{"compound": "Fe14RuIr", "space_group": "Cmmm", "method": "r2SCAN", "Fe 3d PDOS per atom integrated over occupied states": 6.7, "centroid of the occupied Fe 3d PDOS (EF = 0) [eV]": -2.45, "Ru 4d PDOS per atom integrated over occupied states": 7.5, "centroid of the occupied Ru 4d PDOS (EF = 0) [eV]": -2.60, "Ir 5d PDOS per atom integrated over occupied states": 8.1, "centroid of the occupied Ir 5d PDOS (EF = 0) [eV]": -3.41}
{"compound": "Ni5AlP2", "space_group": "Immm, no. 71", "method": "r2SCAN", "imaginary part of the interband dielectric function at 3 eV": 8.7, "imaginary part of the interband dielectric function at 5 eV": 8.3}
{"compound": "C20H28CoNa2O26", "space_group": "P-1, no. 2", "method": "r2SCAN+U+rVV10", "C11 [GPa]": 20.4, "C12 [GPa]": 14.1, "C13 [GPa]": 10.5, "C22 [GPa]": 43.5, "C23 [GPa]": 23.5, "C33 [GPa]": 101}
{"compound": "SrAlSi2", "space_group": "Pnma, no. 62", "method": "r2SCAN", "Sr-4d N(EF) per eV per Sr atom": 0.17, "Al-3p N(EF) per eV per Al atom": 0.054, "Si-3p N(EF) per eV per Si atom": 0.22}
{"compound": "Zr5Mo", "space_group": "C2/m, no. 12", "method": "r2SCAN", "cell volume per atom [A^3/atom]": 21.8}
{"compound": "Zn2GaO2N", "space_group": "Cmc21", "method": "r2SCAN", "O 2p PDOS per atom integrated over occupied states": 5.2, "normalized first moment of the occupied O 2p projected density of states about the VBM [eV]": -3.46, "N 2p PDOS per atom integrated over occupied states": 4.6, "normalized first moment of the occupied N 2p projected density of states about the VBM [eV]": -2.09}
{"compound": "ZnInAlTe2Se2", "space_group": "C2, no. 5", "method": "r2SCAN + SOC", "spin-orbit-induced spin splitting in the valence band [meV]": 5, "valence-band linear Rashba/Dresselhaus spin-splitting coefficient [eV Å]": 0.45, "energy separation of the spin-split conduction bands [meV]": 0.00, "conduction-band spin-splitting coefficient α [eV Å]": 0.11}
{"compound": "C14H38N8NiO12", "space_group": "P-1, no. 2", "method": "r2SCAN+rVV10", "C 2p PDOS per atom integrated over occupied states": 2.5, "normalized first moment of the occupied C 2p projected density of states about the VBM [eV]": -6.04, "O 2p PDOS per atom integrated over occupied states": 4.7, "normalized first moment of the occupied O 2p projected density of states about the VBM [eV]": -5.10}
{"compound": "TaNb4Si3", "space_group": "I4/mcm", "method": "r2SCAN", "imaginary part of the interband dielectric function at 0.5 eV": 77, "imaginary part of the interband dielectric function at 0.75 eV": 53, "imaginary part of the interband dielectric function at 1 eV": 41, "imaginary part of the interband dielectric function at 1.25 eV": 32, "imaginary part of the interband dielectric function at 1.5 eV": 30, "imaginary part of the interband dielectric function at 2 eV": 23}
{"compound": "HfTi5N5", "space_group": "C2/m, no. 12", "method": "r2SCAN", "unscreened intraband plasma energy [eV]": 3.69, "unscreened plasma energy (minimum over polarisation directions) [eV]": 3.02, "−ε1/ε2 at 633 nm": 0.57, "solar energy absorption of an opaque layer [%]": 36, "daylight transmission at 10 nm thickness [%]": 29, "average interband contribution to Im(ε) in the 800–2500 nm range": 42}
{"compound": "LiScI4", "space_group": "C2/m, no. 12", "method": "r2SCAN shifted to the HSE06 gap + SOC", "n at 589 nm along the indicatrix axis 59° from the crystallographic c axis": 2.23, "index of refraction along b at a wavelength of 589 nm": 2.37, "589 nm refractive index along an indicatrix axis inclined at 31° to a": 2.42}
{"compound": "La6FeSn2", "space_group": "Fm-3m, no. 225", "method": "r2SCAN", "density of states at the Fermi level with spin-orbit coupling [per eV per atom]": 0.66}
{"compound": "Sr10Cu5W2Mo3O30", "space_group": "P-1, no. 2", "method": "r2SCAN+U", "formation energy per atom [eV/atom]": -2.42}
{"compound": "Y4PdZn", "space_group": "F-43m, no. 216", "method": "r2SCAN", "unscreened intraband plasma energy [eV]": 1.49, "lowest-energy plasmon [eV]": 12.19, "−ε1/ε2 at 633 nm": 0.09, "solar energy absorption of an opaque layer [%]": 43, "daylight transmission at 10 nm thickness [%]": 23, "average interband contribution to Im(ε) in the 800–2500 nm range": 34}
{"compound": "CuGaSn", "space_group": "R-3m, no. 166", "method": "r2SCAN", "cell volume per atom [A^3/atom]": 19.0}
{"compound": "AgSb", "space_group": "Cmcm, no. 63", "method": "r2SCAN+rVV10", "DOS at the Fermi level [per eV per atom]": 0.37}
{"compound": "BiCuIrO6", "space_group": "Pc, no. 7", "method": "r2SCAN", "size of the spin moment per copper atom with spin-orbit interaction included [μB]": 0.71, "size of the spin moment per iridium atom with spin-orbit interaction included [μB]": 0.62}
{"compound": "Sr2Pd3O8", "space_group": "C2/m", "method": "r2SCAN", "average volume of strontium atoms by Bader partitioning [Å3]": 17.7, "average volume of palladium atoms by Bader partitioning [Å3]": 11.4, "average volume of oxygen atoms by Bader partitioning [Å3]": 13.7}
{"compound": "parkerite-type Ni3Bi2Se2", "method": "r2SCAN", "bulk modulus [GPa]": 65}
{"compound": "La3AgC", "space_group": "C2/m, no. 12", "method": "r2SCAN", "C11 [GPa]": 51.0, "C12 [GPa]": 31.7, "C13 [GPa]": 31.8, "C22 [GPa]": 61.8, "C23 [GPa]": 29.1, "C33 [GPa]": 76.1}
{"compound": "Nb4NiSi", "space_group": "I422, no. 97", "method": "r2SCAN", "formation energy per atom [eV/atom]": -0.44}
{"compound": "Cu3AmTe3", "space_group": "R-3, no. 148", "method": "r2SCAN", "EFG Vzz (Cu) [×10²¹ V/m²]": -0.74, "Cu quadrupolar asymmetry parameter ηQ": 0.45, "magnitude of the Cu quadrupole coupling constant [MHz]": 3.92, "highest Cu NQR frequency [MHz]": 2.03, "EFG Vzz (Te) [×10²¹ V/m²]": -2.30, "Te quadrupolar asymmetry parameter ηQ": 0.75}
{"compound": "K2LiVO4", "space_group": "C2/m, no. 12", "method": "r2SCAN", "C46 [GPa]": -13.2}
{"compound": "La3P", "space_group": "Pnma", "method": "r2SCAN+rVV10", "L*": 82, "CIE 1976 a* coordinate": 0.00, "CIELAB b* (+ yellow, − blue)": 12, "C*": 12}